Calculated properties

yttrium and tungsten co-doped HfO2, monoclinic P21/c polymorph, 6.25% and 3.12% of cation sites respectively, stress-free, Hf29Y2WO64 SQS supercell, one configuration
functional: r2SCAN+rVV10
remark: not checked against measurements
Hill bulk modulus: 180 GPa
Hill shear modulus: 99 GPa

carbon-doped polar orthorhombic Hf0.5Zr0.5O2 (space group Pca2_1), C on 1.56% of anion sites, compensating V_O on 1.56% of O sites, stress-free, Hf16Zr16CO62 SQS supercell, one configuration
functional: r2SCAN+rVV10
remark: not checked against measurements
Hill bulk modulus: 223 GPa
Hill shear modulus: 107 GPa